DFT results

At the HSE06 on r²SCAN geometries level, an O atom (bonded to 2 In and 1 Ga at 1.84 to 2.18 Å) (the lower in coupling of 2 such) in amorphous oxide of In and Ga in the atomic ratio 1:1 (no defects, quench #3) (remark: such values missed their lab check; a learned potential made the glass) shows an oxygen-17 quadrupolar coupling C_Q of 4.82 MHz. At the r²SCAN+rVV10 level, the reaction Mg* + 2 Cl* + 2 HBr(g) → Mg vacancy + MgBr2(g) + 2 HCl(g) at a top Mg atom (originally bonded to 5 Cl) on MgCl2(10-14) (cell area 1.56 nm²) (remark: this method missed its lab check on which materials etch) shows an overall reaction energy, normalized per atom removed of 3.20 eV. According to DD-RSH-CAM, the Co_{Sn} defect in rutile stannic oxide (remark: less sure for a partly filled d or f shell; the host's gap may be too wide; this method missed its lab check) has a (+/0) charge transition level above the VBM of 1.55 eV, a (+/0) charge transition level below the CBM of 2.59 eV, a (0/-) charge transition level above the VBM of 2.02 eV, a (0/-) charge transition level below the CBM of 2.13 eV, a (-/2-) charge transition level above the VBM of 3.70 eV and a (-/2-) charge transition level below the CBM of 0.44 eV. According to DFT (r2SCAN), a dangling bond of As3≡Ga• type near the GaAs(110)/HfO2 interface (GaAs side of interface 2, the lower (110) face of GaAs against HfO2, 0.9 Å in) (remark: one site in one model; the same calculation in HSE06 failed its lab check on Si and SiC) has a U_eff = E(q+1) + E(q−1) − 2E(q) at q = 0 of 0.09 eV. According to ωB97M-V//r²SCAN+rVV10, the reaction Mo(CO)6 → Mo(CO)5* + CO at a full inhibitor layer of CF3COOH (bound by CF3COOH + OH* → C2O2F3* + H2O; 3.4 per nm²) on amorphous SiO2 with 4.1 OH per nm² (1.45 nm² cell) (remark: not checked against measurements; an unconfirmed saddle; one patch of a glass that a learned potential made; the slab has a lower form) has a transition-state energy relative to the separated reactants of 0.89 eV, a transition-state energy relative to the adsorbed state of 1.51 eV and an inhibitor-induced shift in transition-state energy (inhibited minus uninhibited surface, each at its best site) of 0.67 eV. At the scalar-relativistic PBE0 level, an isolated pair of neutral Ne and As atoms (lowest electronic state found, relative to the separate atoms) (remark: not checked against measurements) shows an interatomic potential energy U(r) at r = 1.6 Å of 4.907 eV, an interatomic potential energy U(r) at r = 1.8 Å of 3.075 eV, an interatomic potential energy U(r) at r = 2 Å of 1.803 eV, an interatomic potential energy U(r) at r = 2.2 Å of 0.968 eV, an interatomic potential energy U(r) at r = 2.4 Å of 0.510 eV and an interatomic potential energy U(r) at r = 2.6 Å of 0.263 eV. According to scalar-relativistic r²SCAN, an isolated neutral Cu–Hg atom pair (lowest-energy state found, zero impact parameter, as a function of c.m. collision energy) (remark: not checked against measurements) has a minimum internuclear distance at a collision energy of 1 eV of 1.995 angstrom, a minimum internuclear distance at a collision energy of 3 eV of 1.852 angstrom, a minimum internuclear distance at a collision energy of 10 eV of 1.637 angstrom, a minimum internuclear distance at a collision energy of 30 eV of 1.408 angstrom, a minimum internuclear distance at a collision energy of 100 eV of 1.140 angstrom and a minimum internuclear distance at a collision energy of 300 eV of 0.897 angstrom. According to DFT (r2SCAN), Ge-doped tetragonal ZrO2 (P42/nmc) with 25% of the cation sites substituted (unstressed, disorder represented by a single Zr24Ge8O64 quasirandom cell) (remark: the same calculation in r2SCAN+rVV10 missed its lab check; the monoclinic phase is strongly distorted; the tetragonal cell is distorted, and is tetragonal only on average) has an E − E_mono of -6.2 meV per formula unit. According to transition-state theory on HSE06-D3(BJ)//r²SCAN+rVV10, the reaction Si-H* + SiMe3(NMe2) → Si-NMe2* + SiHMe3 (SiMe3(NMe2) = (dimethylamino)trimethylsilane) on Si(100)-(2×1), with one H on each dimer atom (1.18 nm² cell, gas at 10 Pa) (remark: r2SCAN+rVV10 missed its lab check on sticking probabilities; with estimated vibrations) has a log10 of the net rate per site in s⁻¹ at 150 °C, for this reaction in the absence of competing ones of -13.1, a log10 of the net rate per site in s⁻¹ at 250 °C, for this reaction in the absence of competing ones of -11.2, a log10 of the net rate per site in s⁻¹ at 350 °C, for this reaction in the absence of competing ones of -9.8 and a log10 of the net rate per site in s⁻¹ at 450 °C, for this reaction in the absence of competing ones of -8.9. According to DD-PBE0 on HSE06 geometries, a nearest-neighbor F_{C}–N_{C} pair in 4H-carborundum (P63mc, hexagonal) (4H polytype, charge -1, spin 1/2, on the hexagonal site of C and the quasi-cubic site of C, about C1 symmetry, nucleus: Si with 3 C at 1.89 to 1.94 Å, 2.97 Å from the atom with the most spin) (remark: the isotropic part lacks core polarization) has an isotropic ²⁹Si hyperfine parameter A_iso of -270 MHz and a silicon-29 dipolar hyperfine coupling constant (A∥ − A_iso)/2 of -18.6 MHz. At the transition-state theory on rev-vdW-DF2//r²SCAN+rVV10 level, the reaction SiH2I2 → SiH2I* + I* at a full inhibitor layer of aniline (bound by aniline → C6H6N* + ½ H2; 5.4 per nm²) on clean (111) facet of Cu (cell footprint 1.48 nm², gas pressure set to 10 Pa) (remark: not checked against measurements; from a constrained structure, not a true saddle; with estimated vibrations) shows an Arrhenius activation energy of the reaction from the adsorbed state at 400 °C of 3.37 eV, a decadic logarithm of the rate coefficient in s⁻¹ for reaction out of the adsorbed state at 400 °C of -11.0 and a log10 of the probability of reaction per gas-surface collision at 400 °C of -26.7. At the DFT (PBEsol) level, GaN (wurtzite), Li content 4.17% and Nb content 4.17% of cation sites (unstressed, disorder represented by a single Ga44Li2Nb2N48 quasirandom cell) (remark: not checked against measurements) shows a unit-cell parameter a of 3.198 angstrom and a cell parameter c of 5.188 angstrom.